Computed values

At the PBEsol+D3(BJ) level, SrCa3Ge2O8 (Pm, monoclinic) shows a theoretical band gap Eg of 2.73 eV.
At the HSE level, Au2CuAl3 (P-3m1) shows an atomic volume of 15.5 Å^3/atom.
According to HSE, Ca3IrC4 (C2/m, monoclinic) has a K0 of 71 GPa.
According to SevenNet-0+D3(BJ) (machine-learned potential), TeOF2 (Pca21, orthorhombic) has a lowest optical-branch frequency at the BZ center (negative for an imaginary mode) of 38.65 cm^-1.
According to GGA-PBEsol, ordered InAs0.75Sb0.25 (P-4m2, tetragonal) has a formation enthalpy of -0.15 eV per atom.
According to CAM-B3LYP, RbAuF6 (R-3m) has a C33 of 30.74 GPa, a C44 of 4.27 GPa, a VRH Poisson's ratio of 0.312, a vL (polycrystal) of 2.282 km/s, a vt (polycrystal) of 1.194 km/s and a θD from the mean sound velocity of 154.9 K.
At the PET-OMat-S (machine-learned potential) level, Cs4BaSr3Bi4 (I-42m, tetragonal) ((001) in-plane biaxial strain of -0.8%) (remark: without LO-TO splitting) shows an ω_max(Γ) of 127 cm^-1.
At the r²SCANh level, GaAl2B2N5 (R3m, rhombohedral) (-2.25% biaxial (0001) strain at constant perpendicular cell length) shows a theoretical band gap Eg of 3.54 eV.
At the PET-MAD-S 1.6 (machine-learned potential) level, calcite-type GaBO3 (uniaxially strained by -1.6% along [0001]) shows an elastic strain energy of 1.712 meV per atom and a uniaxial stress (tension positive) of -4.032 GPa.
According to SCAN+rVV10, Sc4As3Se (Pm-3m, cubic) has a formation enthalpy of -1.66 eV per atom.
According to GGA-PBEsol, LaAu2AgZn2 (P-3m1) has a formation enthalpy of -0.47 eV per atom.
At the AM05 level, ZnScS2 (R-3m, rhombohedral) shows a formation enthalpy of -1.10 eV per atom.